Relaxed structures from a DFT study of Ca at the coincidence interface of Cu(111) with bcc Ta(110)

They can include metastable forms and reference structures, such as a clean host or a free molecule. Learned potentials proposed many of the starting structures, and made any amorphous part.

A slab (CaCu98Ta40), relaxed in r2SCAN with the first 24 atoms held:
139
Lattice="7.5846 4.379 0 -2.5282 8.7579 0 0 0 34.55" pbc="T T F"
Ta 2.571 2.145 13.294
Ta 0.338 3.872 13.345
Ta 3.619 4.77 13.299
Ta 6.896 5.652 13.312
Ta 4.634 7.392 13.348
Ta -0.975 8.268 13.334
Ta 3.338 11.817 13.331
Ta 1.357 6.507 13.406
Ta 2.33 9.189 13.396
Ta 5.619 10.016 13.38
Cu 1.108 2.26 15.534
Cu 3.913 2.434 15.518
Cu 2.27 4.449 15.52
Cu 5.094 4.63 15.534
Cu 7.554 4.444 15.601
Cu 3.554 6.615 15.607
Cu 6.22 6.824 15.617
Cu 0.084 9.008 15.596
Cu -1.296 6.775 15.698
Cu 4.904 8.844 15.705
Cu 3.815 10.988 15.722
Cu -0.196 4.642 15.753
Cu 1.112 6.769 15.916
Cu 2.482 8.844 15.901
Ca 5.625 10.034 3.868
Ta 0.958 1.713 6.463
Ta 4.238 2.571 6.461
Ta 1.959 4.347 6.462
Ta 5.239 5.206 6.464
Ta -0.31 6.091 6.539
Ta 2.98 6.971 6.461
Ta 6.248 7.848 6.487
Ta 0.688 8.705 6.459
Ta 3.979 9.585 6.54
Ta 5.007 12.208 6.487
Ta 2.592 2.145 8.698
Ta 0.321 3.898 8.724
Ta 3.603 4.773 8.699
Ta 6.891 5.65 8.697
Ta 4.608 7.397 8.734
Ta -0.938 8.279 8.732
Ta 3.348 11.779 8.72
Ta 1.343 6.529 8.755
Ta 2.326 9.147 8.754
Ta 5.627 10.027 8.768
Ta 0.956 1.708 11.02
Ta 4.229 2.578 11.034
Ta 1.965 4.343 11.037
Ta 5.24 5.212 11.023
Ta -0.31 6.076 11.098
Ta 2.968 6.973 11.075
Ta 6.254 7.834 11.065
Ta 0.701 8.705 11.074
Ta 3.981 9.598 11.091
Ta 5 12.219 11.055
Cu 3.726 3.844 17.624
Cu -0.077 1.615 17.683
Cu 2.477 1.67 17.659
Cu 1.169 3.799 17.704
Cu 6.256 3.814 17.702
Cu 4.982 6.001 17.691
Cu -1.31 8.219 17.736
Cu 2.443 5.965 17.79
Cu 3.728 8.14 17.84
Cu 6.231 8.173 17.793
Cu 2.457 10.407 17.786
Cu 5 10.359 17.796
Cu -0.106 5.995 17.875
Cu 1.171 8.217 17.88
Cu 1.206 0.915 19.778
Cu -0.061 3.08 19.809
Cu 2.473 3.103 19.762
Cu 4.987 3.108 19.794
Cu 3.735 5.273 19.797
Cu 6.262 5.281 19.781
Cu 1.183 9.68 19.844
Cu 3.709 9.65 19.847
Cu 4.983 11.851 19.805
Cu -1.354 5.257 19.877
Cu 1.191 5.26 19.851
Cu 2.447 7.449 19.873
Cu 4.988 7.444 19.851
Cu -0.092 7.468 19.877
Cu 1.206 2.37 21.862
Cu 3.725 2.378 21.875
Cu -0.074 4.544 21.906
Cu 2.466 4.552 21.878
Cu 4.995 4.561 21.869
Cu 7.521 4.559 21.863
Cu -1.351 6.739 21.908
Cu 1.182 6.734 21.917
Cu 3.72 6.734 21.903
Cu 6.258 6.739 21.886
Cu -0.078 8.94 21.895
Cu 2.446 8.931 21.907
Cu 4.972 8.922 21.913
Cu 3.718 11.126 21.881
Cu -0.063 1.631 23.941
Cu 2.461 1.635 23.947
Cu 3.727 3.823 23.946
Cu 6.254 3.822 23.941
Cu 1.198 3.817 23.95
Cu -0.08 6.004 23.969
Cu 2.455 6.003 23.961
Cu 4.989 6.007 23.953
Cu -1.338 8.199 23.955
Cu 1.186 8.196 23.966
Cu 3.713 8.192 23.967
Cu 6.246 8.193 23.963
Cu 2.455 10.39 23.953
Cu 4.976 10.385 23.963
Cu 1.193 0.904 26.008
Cu -0.071 3.091 26.01
Cu 2.459 3.094 26.009
Cu 4.986 3.094 26.008
Cu -1.342 5.279 26.022
Cu 1.189 5.28 26.018
Cu 3.72 5.282 26.014
Cu 6.252 5.282 26.006
Cu -0.078 7.47 26.021
Cu 2.45 7.468 26.021
Cu 4.981 7.469 26.019
Cu 1.19 9.662 26.015
Cu 3.714 9.659 26.019
Cu 4.981 11.85 26.013
Cu 1.192 2.366 28.051
Cu 3.72 2.366 28.053
Cu -0.076 4.553 28.058
Cu 2.455 4.554 28.055
Cu 4.984 4.556 28.051
Cu 7.512 4.556 28.051
Cu -1.34 6.744 28.061
Cu 1.187 6.743 28.063
Cu 3.717 6.743 28.06
Cu 6.247 6.744 28.053
Cu -0.074 8.934 28.058
Cu 2.452 8.933 28.061
Cu 4.979 8.933 28.062
Cu 3.718 11.124 28.056

A slab (CaCu98Ta40), relaxed in r2SCAN with the first 24 atoms held:
139
Lattice="7.5846 4.379 0 -2.5282 8.7579 0 0 0 34.55" pbc="T T F"
Ta 2.571 2.145 13.294
Ta 0.338 3.872 13.345
Ta 3.619 4.77 13.299
Ta 6.896 5.652 13.312
Ta 4.634 7.392 13.348
Ta -0.975 8.268 13.334
Ta 3.338 11.817 13.331
Ta 1.357 6.507 13.406
Ta 2.33 9.189 13.396
Ta 5.619 10.016 13.38
Cu 1.108 2.26 15.534
Cu 3.913 2.434 15.518
Cu 2.27 4.449 15.52
Cu 5.094 4.63 15.534
Cu 7.554 4.444 15.601
Cu 3.554 6.615 15.607
Cu 6.22 6.824 15.617
Cu 0.084 9.008 15.596
Cu -1.296 6.775 15.698
Cu 4.904 8.844 15.705
Cu 3.815 10.988 15.722
Cu -0.196 4.642 15.753
Cu 1.112 6.769 15.916
Cu 2.482 8.844 15.901
Ca 4.579 7.411 3.867
Ta 0.951 1.719 6.459
Ta 4.226 2.575 6.466
Ta 1.967 4.347 6.453
Ta 5.238 5.215 6.479
Ta -0.328 6.081 6.464
Ta 2.966 6.963 6.541
Ta 6.26 7.841 6.528
Ta 0.696 8.703 6.471
Ta 3.994 9.583 6.495
Ta 5.009 12.219 6.469
Ta 2.593 2.143 8.7
Ta 0.327 3.904 8.736
Ta 3.597 4.769 8.714
Ta 6.898 5.648 8.71
Ta -0.945 8.274 8.719
Ta 2.334 9.153 8.74
Ta 5.63 10.033 8.745
Ta 3.354 11.777 8.705
Ta 1.31 6.524 8.756
Ta 4.613 7.403 8.757
Ta 0.958 1.707 11.027
Ta 4.231 2.577 11.026
Ta 1.962 4.342 11.039
Ta 5.242 5.211 11.034
Ta 5.002 12.218 11.044
Ta -0.313 6.077 11.093
Ta 2.966 6.974 11.08
Ta 6.253 7.835 11.067
Ta 0.699 8.704 11.071
Ta 3.98 9.599 11.087
Cu 3.726 3.844 17.624
Cu -0.077 1.615 17.683
Cu 2.477 1.67 17.659
Cu 1.169 3.799 17.703
Cu 6.256 3.814 17.702
Cu 4.982 6.001 17.69
Cu -1.31 8.219 17.735
Cu 2.443 5.965 17.789
Cu 3.728 8.139 17.84
Cu 6.231 8.173 17.793
Cu 2.457 10.407 17.786
Cu 5.001 10.359 17.796
Cu -0.106 5.995 17.875
Cu 1.171 8.217 17.881
Cu 1.206 0.915 19.777
Cu -0.061 3.08 19.808
Cu 2.473 3.103 19.762
Cu 4.987 3.108 19.793
Cu 3.735 5.273 19.797
Cu 6.262 5.281 19.781
Cu 1.183 9.68 19.843
Cu 3.709 9.65 19.846
Cu 4.983 11.851 19.805
Cu -1.353 5.257 19.876
Cu 1.191 5.26 19.85
Cu 2.446 7.449 19.873
Cu 4.988 7.444 19.851
Cu -0.092 7.468 19.876
Cu 1.206 2.37 21.861
Cu 3.725 2.378 21.874
Cu -0.074 4.544 21.906
Cu 2.466 4.552 21.878
Cu 4.995 4.56 21.868
Cu 7.521 4.559 21.862
Cu -1.351 6.739 21.907
Cu 1.182 6.734 21.916
Cu 3.72 6.734 21.902
Cu 6.258 6.739 21.885
Cu -0.078 8.94 21.895
Cu 2.446 8.931 21.906
Cu 4.972 8.922 21.912
Cu 3.718 11.126 21.88
Cu -0.063 1.63 23.939
Cu 2.461 1.635 23.946
Cu 1.198 3.817 23.949
Cu 3.727 3.823 23.945
Cu 6.254 3.822 23.94
Cu -0.08 6.004 23.968
Cu 2.455 6.003 23.96
Cu 4.989 6.007 23.952
Cu -1.338 8.199 23.954
Cu 1.186 8.196 23.965
Cu 3.713 8.192 23.966
Cu 6.246 8.193 23.962
Cu 2.455 10.39 23.952
Cu 4.976 10.385 23.962
Cu 1.193 0.904 26.007
Cu -0.071 3.091 26.009
Cu 2.459 3.094 26.008
Cu 4.986 3.094 26.006
Cu -1.342 5.279 26.021
Cu 1.189 5.279 26.016
Cu 3.721 5.282 26.012
Cu 6.252 5.282 26.005
Cu -0.078 7.47 26.02
Cu 2.45 7.468 26.02
Cu 4.981 7.469 26.017
Cu 1.19 9.662 26.014
Cu 3.714 9.659 26.017
Cu 4.981 11.85 26.012
Cu 1.192 2.366 28.049
Cu 4.984 4.556 28.049
Cu 7.512 4.556 28.05
Cu 3.72 2.366 28.051
Cu -0.076 4.553 28.057
Cu 2.455 4.554 28.053
Cu -1.34 6.744 28.06
Cu 1.187 6.743 28.061
Cu 3.717 6.743 28.058
Cu 6.247 6.744 28.052
Cu -0.074 8.934 28.056
Cu 2.452 8.933 28.06
Cu 4.979 8.932 28.06
Cu 3.718 11.124 28.054
